Computed values

| crystal | space group | case | method | result |
|---|---|---|---|---|
| ordered Mg0.4Cd0.4Zn0.2Te | I-4m2 | - | DFT-PBEsol | hole effective mass (harmonic mean over directions) 0.270 m_0; modulus of rigidity (Hill average) 14.16 GPa; E_VRH 38.04 GPa; elastic stiffness constant C11 63.82 GPa; elastic stiffness constant C12 23.06 GPa |
| Nb2IrPt5 | I4/mmm | -2% uniaxial strain parallel to [100] | hybrid DFT (HSE06) | average volume per atom 15.2 Å3/atom |